DFT results

Within PBEsol on HSE06 geometries, V_Ga–Mn_Ga in wurtzite gallium nitride (charge +2, spin 5/2, about Cs symmetry, nucleus: Ga with 4 N at 1.93 to 1.95 Å, 6.11 Å from the atom with the most spin, mean of 2 alike) (remark: a state with opposed spins is lower; the ground state is unsure; not a gapped ground state in this method) is found to have a nuclear quadrupole coupling constant (NQCC) of gallium-69 of 10.9 MHz and a net spin within the atom's Voronoi cell of -0.001 electrons.
S_O in β-gallium(III) oxide [C2/m] (charge +1, spin 1/2, on the O site with 3 Ga at a mean 1.91 Å, about C1 symmetry, nucleus: Ga with 6 O at 1.92 to 2.06 Å, 3.25 Å from the atom with the most spin) was studied in DD-PBE0 on HSE06 geometries (remark: this charge is never the stable one), where its nuclear quadrupole coupling constant (NQCC) of gallium-69 equals 8.51 MHz and its net spin within the atom's Voronoi cell equals -0.003 electrons.